DFT results

## m-HfO2, nitrogen-calcium pair (N_O–Ca_Hf), charge +2, spin 1/2, on the O site with 3 Hf at a mean 2.08 Å, about C1 symmetry, nucleus: Hf with 6 O at 2.01 to 2.24 Å, 3.14 Å from the atom with the most spin
r2SCAN on HSE06 geometries results
remark: the isotropic part lacks core polarization
isotropic component of the ¹⁷⁷Hf hyperfine tensor: 21.1 MHz
¹⁷⁷Hf anisotropic hyperfine parameter b (A∥ = a + 2b): 2.48 MHz